According to r²SCAN+U, LaCr4Am3O12 (Pm) has an energy separation between the spin-up and spin-down valence band maxima of 0.98 eV and a spin splitting between the conduction band edges of 1.60 eV.
At the DFT (r2SCAN) level, RbPbTaO4 (P21/m) shows a ΔE$_{hull}$ of 112 meV/atom, an E$_{coh}$ of 5.56 eV per atom, a crystal density of 5.74 g/cm³ and a SOC-corrected formation energy of -2.252 eV per atom.
According to DFT (r2SCAN), Ba$_{2}$Pt$_{6}$SnSi (#12) has a stiffness matrix element C$_{11}$ of 150 GPa, a stiffness matrix element C$_{12}$ of 84.6 GPa, a stiffness matrix element C$_{13}$ of 82.6 GPa, a stiffness matrix element C$_{22}$ of 158 GPa, a stiffness matrix element C$_{23}$ of 77.5 GPa and a stiffness matrix element C$_{33}$ of 160 GPa.
At the DFT (r2SCAN) level, Ca$_{5}$Au$_{3}$ (#193) shows a computed E$_{g}$ (with SOC) of 0.00 eV.
According to r²SCAN+rVV10, SnAsN (#14) has an interband imaginary permittivity ε″ at 3 eV of 5.9 and an interband imaginary permittivity ε″ at 5 eV of 6.5.
At the DFT (r2SCAN) level, La$_{2}$Si$_{3}$ (#2) shows a cell volume per atom of 24 Å³/atom.
At the hybrid DFT (HSE06) level, Ba3CuFe2O9 (P-3m1) shows a computed bandgap energy of 0.0 eV.
According to r²SCAN+rVV10, Cs$_{2}$CeSm$_{2}$S$_{6}$ (#12) (remark: 4f levels left out) has a ΔE$_{hull}$ of 25 meV/atom and a crystal density of 4.21 g/cm³.
According to DFT (r2SCAN), SrAg2GaAl (Imm2) has an electronic DOS at the Fermi energy of 0.34 per eV per atom.
According to r²SCAN+rVV10, Cs$_{2}$Cd$_{2}$S$_{3}$ (#12) has a splitting of the top two valence bands of 0.33 eV.
According to r²SCAN+rVV10, LiGeN (P63mc) has an average Bader charge of Li of 0.89 e, an average Bader charge of Ge of 0.86 e and an average Bader charge of N of -1.74 e.
At the DFT (r2SCAN) level, SrMg$_{3}$Pd$_{2}$ (#191) shows a computed bandgap energy of 0.0 eV.
According to DFT (r2SCAN), Ca$_{6}$RuGa$_{2}$ (#189) has a size of the Ga NMR quadrupolar coupling C$_{Q}$ of 32.5 MHz and a maximum gallium nuclear quadrupole resonance (NQR) frequency of 16.2 MHz.
According to DFT (r2SCAN), Sc$_{5}$MgPt$_{6}$ (#71) has a mean Bader atomic volume of scandium of 9.9 Å³, a mean Bader atomic volume of magnesium of 5.6 Å³ and a mean Bader atomic volume of platinum of 25.6 Å³.
At the DFT (r2SCAN) level, HfFeRhAl (#216) shows a cell volume per atom of 14 Å³/atom.
According to r²SCAN+U, RbLuFeO$_{3}$ (#63) has a net spin moment of 0.0 μB/atom.
At the DFT (r2SCAN) level, Y$_{2}$Ir$_{2}$Sn (#15) shows a mean Bader atomic volume of yttrium of 15.5 Å³, a mean Bader atomic volume of iridium of 26.6 Å³ and a mean Bader atomic volume of tin of 23.8 Å³.
According to DFT (r2SCAN), Ba$_{2}$Pd$_{6}$AgSb (#12) has an antimony electric field gradient (V$_{zz}$) of -13.0 ×10²¹ V/m², a η of the EFG at Sb of 0.37, a size of the Sb NMR quadrupolar coupling C$_{Q}$ of 171 MHz and a maximum antimony nuclear quadrupole resonance (NQR) frequency of 50.0 MHz.
According to r²SCAN+rVV10 shifted to the HSE06 gap, cubic CsGeBr$_{3}$ has a direct-transition absorption coefficient α(589 nm) of 13 per μm and a theoretical maximum power conversion efficiency of a 0.5 μm thick solar cell from direct absorption of 26.9 %.
According to DFT (r2SCAN), pyrochlore Y$_{2}$Hf$_{2}$O$_{7}$ (#227) has a conduction-band density-of-states effective mass of 0.69 m_0, an effective density of states in the conduction band at 300 K of 1.4e+19 per cm³, a CB1–CB2 separation of 1.59 eV, a valence-band hole effective mass of 1.4 m_0, a m$_{dh}$* of 4.0 m_0 and a N$_{v}$ at 300 K of 2e+20 per cm³.
At the r²SCAN+U+rVV10 level, CoAsO$_{4}$ (#12) shows a m$_{dh}$* of 12 m_0, a N$_{v}$ at 300 K of 1.1e+21 per cm³ and a splitting of the top two valence bands of 0.31 eV.
According to r²SCAN+rVV10, Pb$_{2}$O$_{3}$ (#63) has a computed bandgap energy of 1.3 eV.
According to DFT (r2SCAN), UNF (P4/nmm) has an energy offset ΔE to the next same-spin valence band of 0.00 eV.
At the hybrid DFT (HSE06) level, Pd$_{3}$Pt$_{2}$Sb$_{2}$ (#12) shows a computed bandgap energy of 0.0 eV.